Computed values

MoRu7 (P-6m2) / r2SCAN / a-axis resistivity at 300 K 14 micro-ohm cm / electrical resistivity along the c axis at 300 K 11 micro-ohm cm